First-principles data

the reaction HCOOH* → HCO* + OH* on Ru(0001) precovered with 5.9 CO per nm², 1.02 nm² cell; harmonic transition-state theory on RPBE//rev-vdW-DF2 (remark: any barrier to entering the layer is left out); log₁₀ of the reaction probability per gas-surface collision at 300 °C, without blocking by the layer -12.1
dissociation of adsorbed CO into C and O adatoms on Mo(110) with 6.2 preadsorbed I atoms per nm², 1.12 nm² cell; harmonic transition-state theory on r²SCAN+rVV10//rev-vdW-DF2 (remark: the same calculation in rev-vdW-DF2 missed its lab check on clean surfaces' barriers; the barrier may be too high, as the path starts above the reactants' lowest state; any barrier to entering the layer is left out); log₁₀ of the reaction probability per gas-surface collision at 300 °C, without blocking by the layer 0.0
the reaction Ir(MeCp)(chd)* → Ir(cyclo[C(CH2)CHCHCHCH])(chd)* + H* on Ir(211) precovered with 1.6 (MeCp) per nm², 1.82 nm² cell, chd: 1,3-cyclohexadiene; harmonic transition-state theory on optB88-vdW//rev-vdW-DF2 (remark: the same calculation in rev-vdW-DF2 missed its lab check on clean surfaces' barriers; may be too fast, as any rise to the separated fragments isn't counted); log₁₀ of the reaction probability per gas-surface collision at 300 °C, without blocking by the layer 0.0
formation of CH<sub>2</sub>CH<sub>2</sub>I* and H* from CH<sub>3</sub>CH<sub>2</sub>I* on the Rh(111) slab with Cp preadsorbed at a surface density of 1.9 nm⁻², 1.57 nm² cell; harmonic transition-state theory on optB88-vdW//rev-vdW-DF2 (remark: the same calculation in rev-vdW-DF2 missed its lab check on clean surfaces' barriers; any barrier to entering the layer is left out; only an estimate, as no saddle converged; further bonds break past the saddle); log₁₀ of the reaction probability per gas-surface collision at 300 °C, without blocking by the layer -0.6